First-principles data

DD-PBE0 on HSE06 geometries run on monoclinic HfO2 [P21/c], Sc dopant on a Hf site, charge 0, spin 1/2, about C1 symmetry, nucleus: O with 3 Hf at 2.04 to 2.19 Å, 2.7 Å from the atom with the most spin (remark: a lower, rearranged state exists) finished: isotropic hyperfine interaction with the oxygen-17 nucleus = -10.3 MHz, ¹⁷O anisotropic HFCC A_aniso (A∥ = A_iso + 2A_aniso) = -10.2 MHz, site spin magnetisation (Voronoi-cell integration) = 0.058 electrons
HSE06 run on alpha-quartz SiO2 [P3221], interstitial Cu atom paired with a B dopant on a Si site, charge -1, spin 1/2, about C2 symmetry, nucleus: O with 1 B at 1.51 Å, 1 Si at 1.61 Å and 1 Cu at 2.07 Å, 2.07 Å from the atom with the most spin, mean of 2 alike (remark: this charge is never the stable one) finished: isotropic hyperfine interaction with the oxygen-17 nucleus = -11.8 MHz, ¹⁷O anisotropic HFCC A_aniso (A∥ = A_iso + 2A_aniso) = -2.16 MHz, ¹⁷O CQ = -5.72 MHz, ηQ = 0.70, site spin magnetisation (Voronoi-cell integration) = 0.014 electrons, PAW-sphere s spin population of the atom = 0.001 electrons
HSE06 run on α-Al2O3, interstitial H atom paired with a N dopant on an O site, charge -1, spin 1/2, about C1 symmetry, nucleus: O with 4 Al at 1.85 to 1.94 Å and 1 H at 2.03 Å, 2.03 Å from the atom with the most spin (remark: this charge is never the stable one) finished: isotropic hyperfine interaction with the oxygen-17 nucleus = -41.0 MHz, ¹⁷O anisotropic HFCC A_aniso (A∥ = A_iso + 2A_aniso) = -9.23 MHz, ¹⁷O CQ = 2.18 MHz, ηQ = 0.57, site spin magnetisation (Voronoi-cell integration) = 0.050 electrons, PAW-sphere s spin population of the atom = 0.005 electrons